formula; method; remark; thermochemical threshold energy at 0 K [eV]
gas-phase dissociative ionization e⁻ + Si(nPr)(OMe) → Si(OMe)⁺ + nPr + 2 e⁻; r2SCAN-D4//ωB97X-D3(BJ); not checked against measurements; 9.09
the gas-phase dissociative ionization e⁻ + SnCl(OH) → SnCl + OH⁺ + 2 e⁻; PBE0-D3(BJ)//ωB97X-D3(BJ); not checked against measurements; 16.84
the gas-phase dissociative electron attachment e⁻ + Cr(OH) → Cr + OH⁻; B2GP-PLYP-D3(BJ)//ωB97X-D3(BJ); not checked against measurements; 1.81
electron-attachment-induced fragmentation of vapor-phase IrF(CO)3 into Ir(CO)3⁻ and neutral F; PBE0-D3(BJ)//ωB97X-D3(BJ); not checked against measurements; 1.94